Computed values

Compound & Space group & Case & Method & Remark & Result \\
\hline
AsCs2F6Rb & Fm-3m, #225 & (110) in-plane biaxial strain of -1.2% & DFT-PBEsol & - & mean atomic volume 20.5 Å³ per atom \\
ordered Sn1.5Si2.5Pb3 & R3m, #160 & - & DFT (LDA) & doubtful: it includes the strain energy of another functional's geometry & ΔH_f 0.35 eV/atom \\